Simulation summary

According to ωB97M-V//ωB97X-D3(BJ), the product-side complex on the gas-phase ligand-exchange pathway from SiF₂(CH₃)₂ + Al(CH₃)₃ to SiF(CH₃)₃ + Al(CH₃)₂F (spin singlet) (remark: not checked against measurements) has an enthalpy relative to the separated reactants at 298 K of -109.8 kJ mol⁻¹. At the PBE0-D3(BJ)//ωB97X-D3(BJ) level, an intermediate of the gas-phase ligand exchange Rh(acac)(cod) + AlH(CH3)2 → RhH(cod) + Al(acac)(CH3)2 (singlet, with both the old and the new bonds; acac: acetylacetonate, cod: 1,5-cyclooctadiene) (remark: not checked against measurements) shows an enthalpy relative to the separated reactants at 298 K of -144.7 kJ mol⁻¹.